DFT results

According to r2SCAN meta-GGA, Li4Sn3Se8 in R-3m, #166 has a distance to the convex hull of 36 meV atom⁻¹, an E_coh per atom of 3.24 eV/atom, a density of 4.77 g/cm³ and a formation energy per atom including spin-orbit coupling of -0.817 eV/atom.
According to r2SCAN+U, Rb2CaNp3O12 in C2/m, #12 has a distance to the convex hull of 81 meV atom⁻¹ and a density of 5.43 g/cm³.